Li2BiSbS4 (space group Pmma) was studied in DFT (PBE), where its a-axis lattice constant equals 5.589 Å, its lattice parameter b equals 5.377 Å, its cell length c equals 11.22 Å, its density ρ equals 4.657 g/cm^3 and its average nearest-neighbor distance ⟨dNN⟩ equals 2.689 Å. CdMgS2O8 (space group Amm2, no. 38) was studied in SevenNet-l3i5 (machine-learned potential), where its polycrystalline shear modulus in the Voigt-Reuss-Hill approximation equals 24.01 GPa and its E_Hill equals 63.33 GPa. hafnium zirconium oxide (Hf3ZrO8) (space group Pmm2, no. 25) (at a pressure of 6 GPa) was studied in DFT (PBEsol), where its maximum first-shell Hf–neighbour separation r_max equals 2.062 Å and its relative change in volume ΔV/V0 equals -2.830 %. intermetallic MoGa (space group P213, no. 198) was studied in TPSS, where its density of states within about 0.2 eV of the Fermi energy equals 0.713 states/eV per atom. Within RPBE, cobalt manganese oxide (CoMn2O4) (space group Fd-3m, no. 227) (remark: not the ground state) is found to have a computed band gap of 0.00 eV. ZnSnO3 (space group R-3) (on the lattice of ZnGeO3) was studied in DFT (PBE), where its average nearest-neighbor distance ⟨dNN⟩ equals 1.962 Å and its average Sn-site bond length (6 nearest neighbors) equals 2.037 Å. Within GW (G0W0@PBE), Ga6P5As (space group Pmm2) is found to have a computed Eg (direct) of 1.967 eV. Within DFT (PBEsol), SnSiO4 (space group Cmmm, no. 65) (+1.5% (010) biaxial strain) is found to have an a-axis lattice constant of 6.374 Å, a lattice parameter b of 6.415 Å, a cell length c of 3.001 Å, a density ρ of 5.704 g/cm^3, an average nearest-neighbor distance ⟨dNN⟩ of 1.864 Å and a minimum first-shell coordination distance d_min of Sn of 2.050 Å. CdSnO2 (space group P4mm) (on the lattice of CaSnO2) was studied in PBE0@PBE (remark: doubtful: the step to a band edge, which was taken from another method's bands, may not hold here), where its computed band gap equals 1.72 eV. lithium lead tungsten oxide (Li2PbWO6) (space group P4/m, no. 83) was studied in hybrid DFT (HSE06), where its computed Eg (direct) equals 1.528 eV. 1T-HfSe2 (space group P-3m1, no. 164) was studied in optB88-vdW, where its mean atomic volume equals 25.7 Å^3/atom. Within DFT (PBEsol), NaK2AsCl6 (space group Fm-3m, no. 225) (at a pressure of 4 GPa) is found to have a reciprocal of the direction-averaged inverse hole effective mass of 1.946 m_e.